Simulation summary

NaGa$_{2}$Al$_{2}$ (space group I4/mmm) by phonons alone in PBEsol, at 300 K → electron λ$_{mfp}$(300 K) 19.9 nm
Ca$_{2}$MgAl$_{3}$ (space group R$\bar{3}$m) by phonons alone in PBEsol, at 300 K → electron λ$_{mfp}$(300 K) 9.3 nm
CaPd$_{5}$P (space group P4/mmm) by phonons alone in PBEsol, at 300 K → electron λ$_{mfp}$(300 K) 23.0 nm
PtZnGa (space group F-43m) by phonons alone in PBEsol, at 300 K → electron λ$_{mfp}$(300 K) 10.6 nm
LiTa$_{2}$S$_{4}$ (space group P$\bar{3}$m1) by phonons alone in PBEsol, at 300 K → electron λ$_{mfp}$(300 K) 4.0 nm
Zr$_{5}$Sn$_{3}$O (space group P6$_{3}$/mcm) by phonons alone in r2SCAN, at 300 K → electron λ$_{mfp}$(300 K) 3.7 nm
IrZn (space group P$\bar{6}$m2) by phonons alone in PBEsol, at 300 K → electron λ$_{mfp}$(300 K) 9.9 nm
LiLaSn$_{2}$ (space group Cmcm) by phonons alone in PBEsol, at 300 K → electron λ$_{mfp}$(300 K) 7.7 nm
Hf2C (space group P-3m1) by phonons alone in PBEsol, at 300 K → electron λ$_{mfp}$(300 K) 6.7 nm
Li$_{4}$H (space group R$\bar{3}$m) by phonons alone in r2SCAN, at 300 K → electron λ$_{mfp}$(300 K) 10.8 nm
Ti$_{2}$InB$_{2}$ (space group P$\bar{6}$m2) by phonons alone in PBEsol, at 300 K → electron λ$_{mfp}$(300 K) 14.9 nm
YCuSn (space group P6$_{3}$mc) by phonons alone in PBEsol, at 300 K → electron λ$_{mfp}$(300 K) 29.6 nm
ZrCuGe (space group I4/mmm) by phonons alone in PBEsol, at 300 K → electron λ$_{mfp}$(300 K) 14.4 nm
BaAg$_{2}$GeAs (space group I4mm) by phonons alone in PBEsol, at 300 K → electron λ$_{mfp}$(300 K) 10.5 nm
TaNbB4 (space group P6/mmm) by phonons alone in PBEsol, at 300 K → electron λ$_{mfp}$(300 K) 7.2 nm
ZrAgSn (space group P6$_{3}$mc) by phonons alone in PBEsol, at 300 K → electron λ$_{mfp}$(300 K) 4.8 nm